DFT results

amorphous WO3 with 4.1 × 10¹⁴ OH/cm² (model of W native oxide), reaction Ru(acac)2(CO)2 → Ru(acac)(CO)2* + acac* (Ru(acac)2(CO)2 = bis(acetylacetonato)dicarbonylruthenium), 1.46 nm² cell, gas at 10 Pa by transition-state theory on optB88-vdW//r2SCAN+rVV10 (remark: r2SCAN+rVV10 missed its lab check on sticking probabilities; one patch of a glass that a learned potential made; with estimated vibrations) -> log10(k/s⁻¹) from the adsorbed state at 250 °C -9.1
monoclinic (P21/c) HfO2 with N on 9.38% of the anion sites and compensating vacancies on 4.69% of the O sites, stress-free, Hf32O55N6 cell by r2SCAN+rVV10 -> mean qB(Hf) 2.68 e, mean qB(O) -1.37 e, mean qB(N) -1.77 e
the gas-phase reaction InMe2(dmp) → InMe2 + dmp, dmp: 3-dimethylaminopropyl by PBE0-D3(BJ) (remark: not checked against measurements) -> bond dissociation enthalpy (BDE) at 298 K 302.5 kJ mol⁻¹, reaction entropy at 298 K and 1 bar 221 J/(mol K)
F-terminated TiN(111) (a full F monolayer on the sites of the next N layer), reaction F* + BuSH → SBu* + HF (BuSH = butanethiol), 0.93 nm² cell, gas at 10 Pa by transition-state theory on rev-vdW-DF2//r2SCAN+rVV10 (remark: this method missed its lab check on sticking probabilities) -> Arrhenius activation energy for reaction from the adsorbed state (250 °C) 1.63 eV, log10(k/s⁻¹) from the adsorbed state at 250 °C -4.6, log10 kr (reverse reaction, kr in s⁻¹) at 250 °C -2.7, log10 of the reactive sticking coefficient at 250 °C -18.7
BaTiO3 perovskite, (111) film at +2% biaxial strain, space group Cm by DD-PBE0 on r2SCAN+rVV10 geometries (remark: not checked against measurements) -> theoretical band gap 4.15 eV
a-SiC:H (42 at.% H, Si40C44H60), reaction Si-CH3 + NH3 → Si-NH2 + CH4 of one molecule with one Si-CH3 bond, at one 1.89 Å bond picked as typical, with the attacked Si bonded to 4 C, and the leaving C to 3 H and 1 Si at angles of 111°, 111° and 112° to the bond by PBE0-D3(BJ) on r2SCAN+rVV10 geometries (remark: barely checked against measurements; the glass is a bond-switching model; probably about 0.2 eV too low, to judge by coupled cluster on molecules) -> ΔE‡ (relative to the separated gas molecule and glass) 2.90 eV, ΔE‡ relative to the molecule's lowest minimum beside the bond 2.52 eV
gas-phase reaction Al(CH3CH(CH3)O)(CH3)2 + Si(NH2)4 → Al(CH3)2(NH2) + Si(NH2)3(OCH(CH3)2), second reactant: a molecular model of an amino group; surface modeled: silicon nitride by r2SCAN-D4//ωB97X-D3(BJ) (remark: not checked against measurements) -> ΔHTS (298 K, singlet, step 1 of 2, vs. separated reactants) -60.1 kJ mol⁻¹
amorphous Ga-Zn oxide (Ga:Zn = 1:5), O atom (bonded to 1 Ga and 2 Zn; 3.86 Å from the defect) at interstitial H (charge +1; as a hydroxyl; nearest metals Zn at 2.4 Å, Zn at 2.6 Å, Zn at 2.6 Å, Zn at 3.0 Å and Ga at 3.0 Å) by HSE06 on r2SCAN geometries (remark: such values missed their lab check; a learned potential made the glass) -> nuclear quadrupole coupling constant C_Q of ¹⁷O 5.15 MHz
surface decomposition of CH3C(CH2)CH3* to CH3C(CH2)CH2* + H* on the Al termination of RuAl(100) by harmonic transition-state theory on rev-vdW-DF2 (remark: this method missed its lab check on barriers) -> log10 k_fwd (s⁻¹) at 200 °C 2.5, log10 k_fwd (s⁻¹) at 300 °C 4.3, log10 k_fwd (s⁻¹) at 400 °C 5.6, log10 of the reverse rate constant in s⁻¹ at 300 °C, per site at unit coverages 1.6, log10 of the reactive sticking coefficient at 300 °C -5.9
β-silicon nitride, C interstitial, net spin 1 μB at charge +1 and 2 μB at charge 0, in a metastable form at charge +1 by DFT-HSE06 (remark: such energies were too low in their lab check) -> vertical luminescence energy for conduction-band electron capture, initial defect charge +1 1.96 eV, vertical valence-band-to-defect transition energy, initial charge +1 3.80 eV
amorphous SiO2 with 4.1 OH per nm², reaction O-[C3H9Si]* + Ru(dmpd)2 → O-Ru(dmpd)* + [C3H9Si]dmpd (Ru(dmpd)2 = bis(2,4-dimethylpentadienyl)ruthenium) at a full inhibitor layer of (dimethylamino)trimethylsilane (bound by SiMe3(NMe2) + H* → SiC3H9* + C2H7N; 2.8 per nm²), 1.45 nm² cell, gas at 10 Pa by transition-state theory on rev-vdW-DF2//r2SCAN+rVV10 (remark: not checked against measurements; from a constrained structure, not a true saddle; one patch of a glass that a learned potential made; the slab has a lower form; with estimated vibrations) -> log10(k/s⁻¹) from the adsorbed state at 250 °C -32.7
the reaction CH3N(CH2)CH2O* → CH3N(CH2)CH2* + O* on Cu(111) by optB88-vdW//rev-vdW-DF2 (remark: the same calculation in rev-vdW-DF2 missed its lab check; no saddle was found on the path; the top lies below the separated reactants or products) -> proposed-path barrier height above the adsorbed initial state 0.53 eV
the third transition state in the aqueous cleavage of the Si-Si bond of SiH3-SiH3 (a cluster model of silicon) by water (helped by NH3), 3 further explicit waters, etchant at 1 mol/L, associative path; at this point: H transfer by ωB97M-V/SMD//B3LYP-D4 -> central Si atomic charge (IAO) 1.01 e, IAO charge q(Si) of the leaving atom -0.11 e
gaseous WFCl3, name: trichlorofluorotungsten by PBE0-D3(BJ)//ωB97X-D3(BJ) (remark: not checked against measurements) -> first vertical ionization energy 8.49 eV, adiabatic IP 8.17 eV, vertical electron affinity 1.34 eV, adiabatic EA 2.19 eV, vertical photodetachment energy of the anion 3.37 eV
reaction MoCl4(NH2)(g) + e⁻ → MoCl3(NH2)⁺(g) + Cl(g) + 2e⁻ by ωB97M-V//ωB97X-D3(BJ) (remark: not checked against measurements) -> thermochemical threshold at 0 K 10.48 eV
gas-phase reaction ZnBr2 + HF → ZnFBr + HBr by CCSD(T)//PBE0-D3(BJ) (remark: not checked against measurements) -> ΔH_298K for the reaction 76.8 kJ mol⁻¹
amorphous SiOC (9 at.% C, no H, modeled as Si42C10O64), reaction Si-O + HCl → Si-Cl + H-O of one molecule with one Si-O bond, at one 1.63 Å bond picked as typical, with the attacked Si bonded to 4 O, and the leaving O to 2 Si at an angle of 134° to the bond, before the molecule comes by r2SCAN+rVV10 (remark: the glass is a bond-switching model) -> Bader charge on the attacked Si atom 3.26 e, q_Bader(leaving O) -1.63 e
Si0.5Ge0.5(100)-(2×1), with one H on each dimer atom, etch step (*Si)2SiF2 + HF(g) + H2O(g) → (*Si)SiF3 + *SiH + H2O(g) (HF breaking the Si-Si back bond, with H2O as the proton's relay; once the site has reacted with 1 HF), at the Si that starts bonded to F at 1.60, F at 1.61, Si at 2.34 and Si at 2.35 Å, whose 2.35 Å bond breaks, 1.22 nm² cell by transition-state theory on r2SCAN+rVV10 (remark: this method missed its lab check on barriers; one random arrangement of the alloy) -> log10(k/s⁻¹) for barrier crossing from the adsorbed state at 25 °C -8.6, log10(k/s⁻¹) for barrier crossing from the adsorbed state at 250 °C -0.3, log10(k/s⁻¹) for barrier crossing from the adsorbed state at 600 °C 4.1
an isolated pair of neutral Pd and Ag atoms, lowest electronic state found, relative to the separate atoms by scalar-relativistic r2SCAN (remark: not checked against measurements) -> energy relative to the separated atoms at R = 2.4 Å -1.416 eV
a-InGaZnO (In:Ga:Zn = 4:2:3), O atom (bonded to 2 In and 2 Zn at 1.94 to 2.23 Å), defect-free, quenched sample 5 by LAK on r2SCAN geometries (remark: such values missed their lab check; a learned potential made the glass) -> nuclear quadrupole coupling constant C_Q of ¹⁷O -1.48 MHz
gas-phase reaction Pb(NMe2)2 → PbH(NMe2) + MeN=CH2 by ωB97M(2)//PBE0-D3(BJ) (remark: not checked against measurements) -> ΔH_298K for the reaction 108.9 kJ mol⁻¹
reaction Ni(CH2CHCH2)(Cp)* → Ni(CH2CHCH)(Cp)* + H* on Ni/Si-terminated NiSi(111) precovered with 2.6 Si per nm², 1.16 nm² cell by harmonic transition-state theory on RPBE//rev-vdW-DF2 (remark: may be too fast, as any rise to the separated fragments isn't counted) -> log10 k_fwd (s⁻¹) at 200 °C 2.5, log10 k_fwd (s⁻¹) at 300 °C 4.3, log10 k_fwd (s⁻¹) at 400 °C 5.7, log10 of the reactive sticking coefficient at 300 °C -10.7
fcc Rh(111) / 4 atomic planes of W2N (fcc metal with ordered N in half of its octahedral holes)(001) / fcc Rh(111) junction, listed from the bottom up, matched at 15:5:15 surface cells, strained by up to 2%, each crystal's close-packed rows turned from the last one's by 4° then 4°, the two leads aligned by DFT-r2SCAN (remark: an idealized interface; a layer is distorted or partly rebuilt; a lower structure may exist) -> interlayer separation, lower rhodium to W2N 2.33 Å, minimum Rh–N separation across the lower Rh/W2N interface 2.52 Å, minimum Rh–W separation across the lower Rh/W2N interface 2.36 Å
amorphous In-Ga oxide (In:Ga = 1:1), O atom (bonded to 2 In and 1 Ga; 2.87 Å from the defect) at an O vacancy holding two H (charge 0; as two H on metals; the missing O was bonded to 2 In and 1 Ga; nearest metals Ga at 1.9 Å, In at 2.1 Å, In at 2.2 Å, Ga at 3.6 Å and In at 3.7 Å) by DFT-r2SCAN (remark: such values missed their lab check; a learned potential made the glass) -> nuclear quadrupole coupling constant C_Q of ¹⁷O 5.18 MHz, η (EFG) 0.33
atomic H adsorbed on Ir(111) precovered with 1.2 (MeCp) per nm², 1.61 nm² cell by RPBE//rev-vdW-DF2 (remark: the same calculation in rev-vdW-DF2 missed its lab check on clean surfaces; the clean surface's cell may differ in width) -> change in adsorption energy relative to the clean surface (positive = weaker binding) 0.10 eV
2H-tungsten disulphide in P63/mmc, #194, complex of the H interstitial and a C atom occupying a S lattice site, 2H polytype, at the measured lattice, charge -1, C3v symmetry, local vibrational mode: the 2nd highest of 4, a bend or wag of H across its bond to C, 2-fold degenerate by DFT-PBEsol -> ν_harm 831 cm^-1
elementary step H2* → 2H* on Mo(110) with a F precoverage of 10.7 × 10¹⁴ atoms/cm², 1.12 nm² cell by optB88-vdW//rev-vdW-DF2 (remark: the same calculation in rev-vdW-DF2 missed its lab check on clean surfaces' barriers; the layer has a lower arrangement that the search missed) -> transition-state energy relative to the separately adsorbed products 1.12 eV, saddle-point energy with respect to the gaseous reactant 0.07 eV, ΔEa,app (covered − clean), with gas-phase reference states 0.33 eV
a free-standing (001) film of 6 cation layers cut from antipolar orthorhombic (Pbca) Hf0.5Zr0.5O2, indexed on a 10.0 × 5.2 × 5.1 Å cell, Hf and Zr in alternate planes, at -1.5% biaxial strain, bare by r2SCAN+rVV10 (remark: not checked against measurements) -> ⟨q_Bader⟩ of cations in cation layer 1 (surface layer = 1, average of both faces) 2.59 e, ⟨q_Bader⟩ of cations in cation layer 2 (surface layer = 1, average of both faces) 2.65 e, ⟨q_Bader⟩ of cations in cation layer 3 (surface layer = 1, average of both faces) 2.66 e
SO + F⁻ channel of DEA to gaseous SOF by B2GP-PLYP-D3(BJ)//ωB97X-D3(BJ) (remark: not checked against measurements) -> thermochemical threshold at 0 K 0.18 eV
elementary step (CH3)2NNH2* + * → CH3N(CH2)NH2* + H* on W(110) by optB88-vdW//rev-vdW-DF2 (remark: the same calculation in rev-vdW-DF2 missed its lab check) -> forward barrier Ea,fwd, referenced to the adsorbed reactant 0.57 eV, saddle-point energy with respect to the gaseous reactant -1.31 eV
neutral Se atom interacting with a neutral Kr atom in vacuum, lowest electronic state found, spin-unrestricted by scalar-relativistic r2SCAN -> Nα − Nβ at R = 0.3 Å 2, Nα − Nβ at R = 0.35 Å 2, Nα − Nβ at R = 0.4 Å 2, Nα − Nβ at R = 0.45 Å 2, Nα − Nβ at R = 0.5 Å 2, Nα − Nβ at R = 0.6 Å 4
polar dissociation of an isolated VOBr molecule to VBr⁺ and O⁻ by electron impact by B2GP-PLYP-D3(BJ)//ωB97X-D3(BJ) (remark: not checked against measurements) -> thermochemical threshold at 0 K 12.63 eV